DFT results

According to r²SCAN molecular dynamics, a lattice O atom given an initial recoil energy in Al₂O₃ (aluminium oxide) (corundum phase, 190 atoms, 0 K, recoil atom 4-fold coordinated by Al, initial velocity ≈3° from antiparallel to the vector to one coordinating atom, 45° from the vector to another and 60° from the c direction, along a line passing 1.0 Å from the O atom 4.5 Å in front) (remark: this method missed its lab check in oxides) has a TDE for any surviving defect of 34.2 eV and an Ed (Frenkel defect, not necessarily of the primary knock-on atom) of 34.2 eV.
At the r²SCAN molecular dynamics level, a lattice Ge atom given an initial recoil energy in SiGe in F-43m (T = 0 K, N = 144 atoms, CN = 4 (Si), PKA direction [0.75 0.4 1], 54° off the PKA→Si bond vector, impact parameter b = 1.3 Å to Ge 3.7 Å ahead) (remark: not checked against measurements; may depend on the cell's size, as an interstitial ended nearer an image of its vacancy) shows a TDE for any surviving defect of 23.7 eV and an Ed (Frenkel defect, not necessarily of the primary knock-on atom) of 23.7 eV.
At the r²SCAN molecular dynamics level, a recoiling N atom in AlN in P63mc (wurtzite structure, bonded to 4 Al, 192-atom cell at 0 K, kicked about 3° off the line of one of its bonds, towards that neighbour, 3° from pointing at a bonded neighbour, 71° from the c axis, on a line that passes 0.1 Å from the Al atom 1.9 Å ahead) (remark: not checked against measurements) shows a TDE for any surviving defect of 37.4 eV and an Ed (Frenkel defect, not necessarily of the primary knock-on atom) of 37.4 eV.
At the r²SCAN molecular dynamics level, a recoiling Si atom in Si3N4 (β-Si3N4 structure, bonded to 4 N, 182-atom cell at 0 K, kicked about 3° off [10-10], 51° from pointing at a bonded neighbour, on a line that passes 1.1 Å from the Si atom 2.8 Å ahead) (remark: not checked against measurements) shows a TDE for any surviving defect of 34.2 eV and an Ed (Frenkel defect, not necessarily of the primary knock-on atom) of 34.2 eV.
At the r²SCAN molecular dynamics level, a recoiling Si atom in Si in Fd-3m (bonded to 4 Si, 144-atom cell at 0 K, kicked along [0.69 1 -0.38], 54° from pointing at a bonded neighbour, on a line that passes 1.2 Å from the Si atom 4.3 Å ahead) (remark: not checked against measurements; may be too low, as the damage wasn't relaxed) shows a TDE for any surviving defect of 11.4 eV and an Ed (Frenkel defect, not necessarily of the primary knock-on atom) of 11.4 eV.
At the r²SCAN molecular dynamics level, a lattice Si atom given an initial recoil energy in SiC (carborundum) in P6₃mc (4H, one of the inequivalent sites, 4 bonds to C, 192-atom cell, T = 0 K, recoil ~3° off [10-10], 17° off the vector to a bonded neighbor, impact parameter b = 0.5 Å for C lying 1.8 Å ahead) (remark: not checked against measurements) shows a TDE for any surviving defect of 23.7 eV and an Ed (Frenkel defect, not necessarily of the primary knock-on atom) of 26.0 eV.
At the r²SCAN molecular dynamics level, a lattice O atom given an initial recoil energy in MgO (magnesium monoxide) in Fm-3m (184-atom simulation box at 0 K, 6 bonded Mg neighbours, knock-on along [0.59 -0.85 -1] at 46° to the direction towards one of them, Mg atom 3.5 Å forward along the recoil axis and 0.8 Å off it) (remark: this method missed its lab check in oxides) shows a TDE for any surviving defect of 34.2 eV and an Ed (Frenkel defect, not necessarily of the primary knock-on atom) of 34.2 eV.
According to r²SCAN molecular dynamics, a lattice Ge atom given an initial recoil energy in Ge (germanium) in Fd-3m (144-atom simulation box at 0 K, 4 bonded Ge neighbours, knock-on along [-1 -0.52 -0.09] at 43° to the direction towards one of them, Ge atom 3.8 Å forward along the recoil axis and 1.2 Å off it) (remark: not checked against measurements) has a TDE for any surviving defect of 16.4 eV and an Ed (Frenkel defect, not necessarily of the primary knock-on atom) of 16.4 eV.
According to r²SCAN molecular dynamics, a lattice C atom given an initial recoil energy in C (carbon) in Fd-3m (4 C nearest neighbours, 184-atom supercell at 0 K, initial velocity ~3° from [-1-1-1] and 69° from the vector to one of those neighbours, aimed to miss the C atom 4.6 Å ahead by 0.2 Å) (remark: not checked against measurements) has a TDE for any surviving defect of 31.1 eV and an Ed (Frenkel defect, not necessarily of the primary knock-on atom) of 31.1 eV.
According to r²SCAN molecular dynamics, a lattice O atom given an initial recoil energy in HfO₂ (hafnium dioxide) (monoclinic baddeleyite structure, axes a < b < c, β = 99°, bonded to 4 Hf, 192-atom cell at 0 K, kicked along [0.17 -1 0.28], 30° from pointing at a bonded neighbour, on a line that passes 1.1 Å from the Hf atom 1.9 Å ahead) (remark: this method missed its lab check in oxides) has a TDE for any surviving defect of 34.2 eV and an Ed (Frenkel defect, not necessarily of the primary knock-on atom) of 34.2 eV.
According to r²SCAN molecular dynamics, a lattice Si atom given an initial recoil energy in SiO₂ (silicon(IV) oxide) (α-quartz structure, bonded to 4 O, 180-atom cell at 0 K, kicked about 3° off the line of one of its bonds, away from that neighbour, 66° from pointing at a bonded neighbour, 68° from the c axis, on a line that passes 1.4 Å from the Si atom 4.7 Å ahead) (remark: this method missed its lab check in oxides) has a TDE for any surviving defect of 37.4 eV and an Ed (Frenkel defect, not necessarily of the primary knock-on atom) of 37.4 eV.
At the r²SCAN molecular dynamics level, a recoiling O atom in Si2N2O (sinoite structure, axes c < b < a, bonded to 2 Si, 200-atom cell at 0 K, kicked along [0.31 -1 -0.4], 80° from pointing at a bonded neighbour, on a line that passes 0.8 Å from the N atom 4.1 Å ahead) (remark: this method missed its lab check in oxides) shows a TDE for any surviving defect of 12.5 eV and an Ed (Frenkel defect, not necessarily of the primary knock-on atom) of 12.5 eV.
According to r²SCAN molecular dynamics, a lattice S atom given an initial recoil energy in WS₂ (tungsten(IV) sulfide) (2H polytype, bonded to 3 W, 150-atom cell at 0 K, at r2SCAN+rVV10's lattice, kicked about 3° off the line of one of its bonds, towards that neighbour, 3° from pointing at a bonded neighbour, 47° from the c axis, on a line that passes 0.1 Å from the W atom 2.4 Å ahead) (remark: not checked against measurements) has a TDE for any surviving defect of 16.4 eV and an Ed (Frenkel defect, not necessarily of the primary knock-on atom) of 16.4 eV.